At the r²SCAN+rVV10 level, a Br atom (bonded to Ti, and to Ti of the surface; one of 4 alike) of intact adsorbed TiBr4 on bare TiN(100) surface (0.86 nm⁻² coverage) shows a Br-Ti bond distance of 2.54 Å, a r(Br_ads–Ti_surf) of 2.66 Å and a Δz above the uppermost heavy atom of the adsorbate-free surface of 2.6 Å.
At the r2SCAN level, Sc-substituted polar orthorhombic ZrO2 with Sc on 12.5% of cation sites and 3.12% of the O sites vacant to compensate it (epitaxially strained to the (001) plane of the polar phase at 0% biaxial strain, in its own lowest-energy orientation, single Zr28Sc4O62 SQS) (remark: not checked against measurements) shows a relative energy (polar Pca2_1 film = 0) of 0.0 meV per formula unit.
According to r²SCAN on HSE06 geometries, a Ca_Al center in alpha-Al2O3 (spin-1 center in the +1 charge state, symmetry close to C1) has a total spin population on the Al atoms of -0.03 electrons, a total spin population on the Ca atoms of 0.03 electrons and a total spin population on the O atoms of 2.00 electrons.
According to r2SCAN, an O atom (bonded to 1 In, 1 Ga and 1 Zn; to 2 In, 1 Ga and 1 Zn without the defect; 3.61 Å from the defect) at interstitial H (charge -1; as a hydroxyl; nearest metals In at 2.6 Å, Ga at 2.8 Å, In at 2.9 Å, Ga at 3.0 Å and In at 3.1 Å) in amorphous 2:3:1 indium-gallium-zinc oxide (remark: not checked against measurements; a learned potential made the glass; metals trap two of the electrons, and in HSE06 such forms are almost never as stable as charge +1; includes a lasting rearrangement of the glass; without the cell's charged background, about 0.2 eV higher per unit of positive charge; with the core hole its sign may differ) has a ΔEB(O 1s, initial state) with respect to the pristine-film O average of -0.61 eV and an initial-state ΔBE(O 1s) vs. the same atom without the defect of 0.00 eV.
At the harmonic transition-state theory on rev-vdW-DF2 level, the dissociation of adsorbed MoF6 into adsorbed MoF5 and F on the I-covered, Si-terminated Mo3Si(110) surface (5.2 I nm⁻²) (in-plane cell area 1.35 nm²) (remark: this method missed its lab check on clean surfaces' barriers; may be too fast, as any rise to the separated fragments isn't counted) shows a log10(k1/s⁻¹), forward step, T = 200 °C of 8.0, a log10(k1/s⁻¹), forward step, T = 300 °C of 8.8 and a log10(k1/s⁻¹), forward step, T = 400 °C of 9.3.
According to ωB97X-D3(BJ), the product complex of the gas-phase protolysis RuO(OH)2F2 + H2O → RuO(OH)3F + HF (singlet) has an entropy relative to the separated reactants at 298 K and 1 bar of -137.5 J/(mol K), an O-O bond length for the extra bond linking the two reactants of 2.91 Å, a Mayer BO of the additional intermolecular O-O bond between the reactants of 0.13 and a Hirshfeld fragment charge (first reactant) of 0.03 e.
According to r2SCAN, cubic In2O3 [Ia-3] (cubic bixbyite, relaxed uniaxial tension in the [110] direction) (remark: this method missed its lab check; earlier instabilities weren't tested) has an ideal strength in tension (first peak of the true stress vs. strain curve) of 16.6 GPa.
According to r²SCAN on r²SCAN+rVV10 geometries, a surface O atom (bonded to H and Zr, and to Zr of the adsorbate; 0.3 Å above the adsorbate-free surface's top heavy atom) beside intact adsorbed Zr(NEtMe)4 on hydroxyl-covered monoclinic ZrO2(-111) with a bridging OH density of 4.5 × 10¹⁴ cm⁻² (0.75 nm⁻² coverage) (remark: a bond of the surface opens) has an O Bader charge (ground state) of -1.29 e and a net Bader charge of the core-ionized oxygen atom, core-hole charge included of -0.83 e.